Simulation summary

At the LAK on r²SCAN geometries level, an O atom (bonded to 1 Ga and 2 Zn; 2.76 Å from the defect) at interstitial H (charge +1; as a hydroxyl; nearest metals In at 2.6 Å, In at 2.7 Å, Ga at 3.0 Å, Ga at 3.0 Å and Zn at 3.4 Å) in amorphous-phase InGaZnO4 (remark: such values missed their lab check; a learned potential made the glass) shows an oxygen-17 quadrupolar coupling C_Q of 5.58 MHz.